Computed values

Formula  Symmetry  System  Functional  Remark  Overall reaction energy per atom removed [eV]
amorphous GaF3 (a-GaF3)  -  reaction Ga* + 3 F* + 2 NH3(g) → Ga vacancy + GaF3(NH3)2(g) at a top Ga atom (originally bonded to 5 F), surface unit cell of 1.39 nm²  r²SCAN+rVV10  not checked against measurements; one site of one small amorphous model  0.36
bulk solid ZrF4  C2/c  etch reaction ZrF4(s) + 2 Htfac(g) → ZrF2(tfac)2(g) + 2 HF(g) (tfac = trifluoroacetylacetonate)  r²SCAN+rVV10  -  2.18
alpha-AlF3 (01-12), 6-fold coordinated site  -  reaction Al* + 3 F* + HCl(g) → Al vacancy + AlF2Cl(g) + HF(g) at a top Al atom (originally bonded to 6 F), surface unit cell of 1.92 nm²  HSE06-D3(BJ)//r²SCAN+rVV10  r2SCAN+rVV10 missed its lab check on which materials etch  5.46
fluorinated monoclinic ZrO2(-111), with 18.0 F per nm²  -  reaction Zr* + 4 F* + 2 CH4(g) → Zr vacancy + ZrF2(CH3)2(g) + 2 HF(g) at a top Zr atom (originally bonded to 6 F; already out on the surface, 6.4 Å from its lattice site), in a rebuilt form of the surface, 1.33 nm² cell  ωB97M-V//r²SCAN+rVV10  r2SCAN+rVV10 missed its lab check on which materials etch; the surface has many rebuilt forms, and lower ones may exist; the surface is metastable, as it has a lower form  7.30
bulk solid LaCl3  P63/m  etch reaction LaCl3(s) + 3 iPrOH(g) → La(OiPr)3(g) + 3 HCl(g)  RPBE//r²SCAN+rVV10  only r2SCAN+rVV10 has a lab check's verdict  3.31
bulk solid SnF4  I4/mmm  etch reaction SnF4(s) + 4 CH3SH(g) → Sn(SCH3)4(g) + 4 HF(g)  HSE06-D3(BJ)//r²SCAN+rVV10  only r2SCAN+rVV10 has a lab check's verdict  0.65